Calculated properties

Compound  Space group  System  Theory  Remark  Equilibrium Ea for Ni-vacancy-assisted diffusion from the ground-state site, Ni-rich [eV]  Activation energy for Ni-vacancy-mediated diffusion at equilibrium under Si-rich conditions, referenced to the most stable site [eV]
Ni3Si  Pm-3m  dissolved Os, rich limits set by the pure elements or spontaneous vacancies, ignoring other compounds  DFT (r2SCAN)  this method missed its lab check  2.86  2.28